Calculated properties

Si(100)(2×1)-F, one F atop each dimer atom, etch step (*Si)2SiF2 + Br(g) → (*Si)SiBrF2 + *Si• (Br• breaking the Si-Si back bond; once the site has reacted with 1 F2), 1.18 nm² cell
functional: r2SCAN+rVV10
remark: not checked against measurements; without the halogen atom's spin-orbit coupling
reaction energy relative to the separated reactants, at the most favorable site found: -1.54 eV

hydrogen-passivated germanium (110) surface outside the reaction site, reaction GeH3* + H* → GeH2* + H2(g) (elimination from an adsorbed fragment; the group's H leaves with the other site's H) at two bonded surface atoms (Ge-GeH3 and Ge-H), 1.36 nm² cell
functional: r2SCAN+rVV10
remark: not checked against measurements; other bonds change too
net reaction energy to the desorbed, separated products: 1.55 eV
reaction energy ΔE before by-product desorption, products adsorbed: 1.49 eV
desorption energy of the gas-phase product: 0.06 eV

the reaction AlH(CH3)2* → AlH(CH3)* + CH3* on Al-terminated RuAl(100) precovered with 6.5 CH3 per nm², 1.07 nm² cell
functional: rev-vdW-DF2
remark: this method puts whole depositions too far uphill; the layer rearranges into a higher form than its reference, and a lower one may exist
reaction energy with each species adsorbed separately: 0.55 eV

the reaction Al(CH3CH(CH2)CH3)(Me-amd)* → Al(CH3CH(CH2)CH3)* + Me-amd* on Al-terminated NiAl(100), Me-amd: N,N'-dimethylacetamidinate
functional: optB88-vdW//rev-vdW-DF2
remark: this method puts whole depositions too far uphill
reaction energy with each species adsorbed separately: -0.19 eV

elementary step cyclo[CCH2CH2CHCHCH2CH2CH]* + O* -> cyclo[CCH2CH2CHCHCH2CHCH]* + OH* on the Rh(100) surface
functional: optB88-vdW//rev-vdW-DF2
remark: not checked against measurements
reaction energy with each species adsorbed separately: -0.58 eV

the reaction CHOH* → HCO* + H* on Si/Ti-terminated C54-TiSi2(131) (axes a < b < c)
functional: RPBE//rev-vdW-DF2
remark: not checked against measurements
reaction energy with each species adsorbed separately: -0.74 eV

hydroxylated wurtzite ZnO (10-10) with terminal OH, bridging OH and H2O densities of 3.0, 3.0 and 3.0 nm⁻² respectively, reaction O-H* + WF6 → O-WF5* + HF (first ligand exchange), 1.34 nm² cell
functional: r2SCAN+rVV10
remark: not checked against measurements
ΔE_rxn from the separated reactants to the separated products, at the most favourable site found: -0.84 eV

surface reaction Ni(CH2CHCH2)* + O* = Ni* + CH2CHCH2O* on the (111) facet of Ni
functional: rev-vdW-DF2
remark: this method puts whole depositions too far uphill
reaction energy with each species adsorbed separately: 0.80 eV

surface reaction CH2CHCHCH_ads → CH2CHCCH_ads + H_ads on single-crystal Ir(100)
functional: RPBE//rev-vdW-DF2
remark: not checked against measurements
reaction energy with each species adsorbed separately: -0.26 eV

reaction Zr(cyclo[C(CH2)CHCHCHCH])(CH3O)(MeCp)(CH3)* → Zr(CH3O)(MeCp)(CH3)* + cyclo[C(CH2)CHCHCHCH]* on Al-terminated D023-ZrAl3(110)
functional: RPBE//rev-vdW-DF2
remark: this method puts whole depositions too far uphill
reaction energy with each species adsorbed separately: -0.28 eV

non-crystalline SiBCN with 8 atom % H (represented by Si28B24N54C8H10), reaction B-C + CH3OH → B-OCH3 + H-C of one molecule with one B-C bond, lowest found in a search over such bonds
functional: rev-vdW-DF2 on r2SCAN+rVV10 geometries
remark: the same calculation in r2SCAN+rVV10 missed its lab check on reaction energies; the glass is a bond-switching model; this glass's gap and easiest reactions may be those of defects; the attacked bond doesn't fully break
ΔE_rxn (vs. free molecule + empty glass, negative = favourable): -2.22 eV

reaction Hf(CH3O)(MeCp)2(CH3)(NH)* → Hf(CH3O)(MeCp)2(CH3)* + NH* on Hf/N-terminated HfN(100)
functional: RPBE//rev-vdW-DF2
remark: this method puts whole depositions too far uphill
reaction energy with each species adsorbed separately: 0.65 eV

*TiF4 + *SiH3 → *TiF3 + *SiH3F on the mixed Si/Ti-terminated Ti5Si3(0001) surface
functional: optB88-vdW//rev-vdW-DF2
remark: this method puts whole depositions too far uphill; the program warned about an electronic state
reaction energy with each species adsorbed separately: -0.08 eV

Si0.5Ge0.5(100)-(2×1), with one Cl on each dimer atom, etch step (*Ge)GeCl3 + *Ge-Cl → *Ge + *Ge + GeCl4(g) (GeCl4 leaving, with a neighbour's Cl; once the site has reacted with 2 Cl2), at a site where one Ge atom starts bonded to Cl at 2.17, Cl at 2.17, Cl at 2.18, Ge at 2.57 Å, 1.22 nm² cell
functional: r2SCAN+rVV10
remark: this method missed its lab check on desorption; includes the strain of a crowded layer; one random arrangement of the alloy
ΔEr for forming the separated products: -0.21 eV
desorption energy of the volatile product: 0.27 eV

CH3F(a) → CH3(a) + F(a) on the Al-terminated (10-11) face of Ni2Al3
functional: optB88-vdW//rev-vdW-DF2
remark: not checked against measurements
reaction energy with each species adsorbed separately: -3.12 eV

reaction IrF* → Ir* + F* on Al/Ir-terminated IrAl(110) precovered with 15.6 Al per nm², 1.02 nm² cell
functional: rev-vdW-DF2
remark: this method puts whole depositions too far uphill; the surface itself rearranges
reaction energy with each species adsorbed separately: -0.76 eV

MgF2(110), ligand transfer F* + AlCl(CH3)2 → CH3* + AlFCl(CH3), which hands CH3 to a top Mg atom (originally bonded to 5 F), 1.58 nm² cell
functional: RPBE//r2SCAN+rVV10
remark: not checked against measurements; the product has a lower form
E_rxn, isolated reactants to isolated products: 2.07 eV
desorption energy of the volatile product: 1.48 eV

bixbyite In2O3(111) with a bridging hydroxyl coverage of 3.4 OH/nm², reaction O-InMe2* + OH → O-InMe(OH)* + Me (ligand's substitution by a radical; following O-H* + InMe3 → O-InMe2* + CH4; the grafted In is bonded to one O and one OH of the surface), 1.78 nm² cell
functional: HSE06-D3(BJ)//r2SCAN+rVV10
remark: not checked against measurements
ΔE_rxn from the separated reactants to the separated products, at the most favourable site found: -1.37 eV
reaction energy to the adsorbed product state, referenced to the separated reactants, before desorption: -1.17 eV

CH3CH2CH3* → CH3CH2CH2* + H* on Al/Cu-terminated θ-CuAl2(101)
functional: rev-vdW-DF2
remark: not checked against measurements
reaction energy with each species adsorbed separately: 0.19 eV

BPSG dielectric containing three boron and two phosphorus atoms per 14 silicon atoms (represented by Si28B6P4O75), reaction B-O + CH3OH → B-OCH3 + H-O of one molecule with one B-O bond, at one 1.35 Å bond picked for a low product, with the attacked B bonded to 3 O, and the leaving O to 1 B and 1 Si at an angle of 155° to the bond
functional: PBE0-D3(BJ) on r2SCAN+rVV10 geometries
remark: the same calculation in r2SCAN+rVV10 missed its lab check on reaction energies; the glass is a bond-switching model; other bonds change too
ΔE_rxn (vs. free molecule + empty glass, negative = favourable): -0.90 eV

the reaction SiHCH3* → CH3* + SiH* on Mo/Si-terminated tetragonal MoSi2(110)
functional: r2SCAN+rVV10//rev-vdW-DF2
remark: not checked against measurements
reaction energy with each species adsorbed separately: 0.64 eV

reaction SiH4* + Cl* → SiH3* + HCl* on Si-terminated MnP-type RhSi(011) (axes b < a < c) precovered with 8.8 Cl per nm², 1.58 nm² cell
functional: rev-vdW-DF2
remark: not checked against measurements
reaction energy with each species adsorbed separately: -0.46 eV

LaAlO3 glass, reaction Al-O + CH3OH → Al-OCH3 + H-O of one molecule with one Al-O bond, mean over 3 typical bonds
functional: PBE0-D3(BJ) on r2SCAN+rVV10 geometries
remark: the same calculation in r2SCAN+rVV10 missed its lab check on reaction energies; a learned potential made the glass; the search is unsure in glasses with a metal; many such bonds gave no path; at some sites the attacked bond doesn't fully break
ΔE_rxn (vs. free molecule + empty glass, negative = favourable): 1.98 eV

surface reaction CH3OH_ads → CH2OH_ads + H_ads on Mo(110) with 1.8 × 10¹⁴ cm⁻² of preadsorbed CH2CHCHCH2, 1.12 nm² cell
functional: r2SCAN+rVV10//rev-vdW-DF2
remark: not checked against measurements; the layer has a lower arrangement that the search missed
reaction energy with each species adsorbed separately: -0.89 eV

clean m-HfO2(001), etch step SF4(g) → F (on 1 Hf) + F (on 2 Hf) + SF2 (on 1 O), with the surface's Hf-O parted (SF4 breaking its S-F bond), 1.06 nm² cell
functional: r2SCAN+rVV10
remark: not checked against measurements; the surface is metastable, as it has a lower form
reaction energy referenced to the separated reactants: -4.96 eV

reaction Al(CH3CH(CH2)CH3)2(acac)* → Al(CH3CH(CH2)CH3)(acac)* + CH3CH(CH2)CH3* on Al/Cu-terminated η2-CuAl(001) (axes b < c < a), acac: acetylacetonate
functional: optB88-vdW//rev-vdW-DF2
remark: this method puts whole depositions too far uphill
reaction energy with each species adsorbed separately: -0.62 eV

the reaction PH* → H* + P* on Si-terminated Mo5Si3(110)
functional: optB88-vdW//rev-vdW-DF2
remark: not checked against measurements
reaction energy with each species adsorbed separately: -0.67 eV

reaction O2* → 2 O* on Ru(10-15) precovered with 2.2 tmm per nm², 1.35 nm² cell, tmm: trimethylenemethane
functional: r2SCAN+rVV10//rev-vdW-DF2
remark: not checked against measurements; the layer rearranges into a lower form than its reference; an adsorbed state may be short-lived; it may split as it lands; the search may have missed a lower arrangement of the layer
reaction energy with each species adsorbed separately: -3.86 eV

amorphous InGaZnO4 with 6.9 OH per nm², reaction O-H* + O-SiH2I* → (O)2SiH2* + HI (later ligand exchange; following O-H* + SiH2I2 → O-SiH2I* + HI; the grafted Si is bonded to one O of the surface), 1.16 nm² cell
functional: RPBE//r2SCAN+rVV10
remark: not checked against measurements; one patch of a glass that a learned potential made
net reaction energy to the desorbed, separated products: 0.00 eV
reaction energy ΔE before by-product desorption, products adsorbed: 0.01 eV
desorption energy of the gas-phase product: -0.02 eV

unpassivated hexagonal La2O3(0001), etch step ClF3(g) → ClF2 (on 3 La) + F (on 3 La), with the surface's La-O, La-O, La-O and O-O formed, and La-O parted (ClF3 breaking its Cl-F bond), 1.20 nm² cell
functional: HSE06-D3(BJ)//r2SCAN+rVV10
remark: not checked against measurements; other bonds change too
ΔE_rxn from isolated reactants to product: -4.55 eV

hydroxylated α-cristobalite SiO2(101) with 4.9 single silanols per nm², reaction O-Zr(NMe2)3* + OH → O-Zr(NMe2)2(NMeCH2)* + H2O (hydrogen abstraction by a radical; following O-H* + Zr(NMe2)4 → O-Zr(NMe2)3* + HNMe2; the grafted Zr is bonded to one O and one OH of the surface), 1.63 nm² cell
functional: ωB97M-V//r2SCAN+rVV10
remark: not checked against measurements; the starting surface has a lower form
energy of reaction between isolated reactants and isolated products: -1.26 eV
reaction energy to the adsorbed product state, referenced to the separated reactants, before desorption: -1.47 eV
desorption energy of the gas-phase product: 0.21 eV

amorphous Si3N4 with 4.3 NH2 and 4.3 NH per nm², etch step (*N)2(*NH)Si(NH2) + HF(g) + NH3(g) → (*N)(*NH)SiF(NH2) + *NH + NH3(g) (HF breaking the Si-N back bond (to *N), with NH3 as the proton's relay), at the Si that starts bonded to N at 1.71, N at 1.71, N at 1.81 and N at 1.85 Å, whose 1.81 Å bond breaks, 1.16 nm² cell
functional: HSE06-D3(BJ)//r2SCAN+rVV10
remark: not checked against measurements; its edge-sharing tetrahedra may be unusually reactive; one patch of a glass that a learned potential made; one site of one small amorphous model; the surface is metastable, as it has a lower form
E(separated products) − E(separated reactants): 0.04 eV
E(adsorbed products) − E(separated reactants): -0.53 eV